According to hybrid DFT (HSE06), MgCd4S5 (space group I-4) has a volume of 24.9 Å3/atom.
According to hybrid DFT (HSE06), Ag2HgGeSe2S2 (space group Pmn21) has a volume of 25.1 Å3/atom.